According to r2SCAN, an O atom (bonded to 2 Ga and 1 Zn; to 3 Ga and 1 Zn without the defect; 3.09 Å from the defect) at an O vacancy holding two H (charge +2; as one H on metal and a hydroxyl; the missing O was bonded to 2 In and 1 Ga; nearest metals Ga at 1.9 Å, In at 2.0 Å, In at 2.3 Å, Ga at 3.3 Å and Zn at 3.6 Å) in amorphous InGaZnO4 (cooled at 3 K/ps) (remark: such values missed their lab check; a learned potential made the glass) has a quadrupole coupling C_Q of ¹⁷O of 3.69 MHz and a field-gradient asymmetry η of 0.85.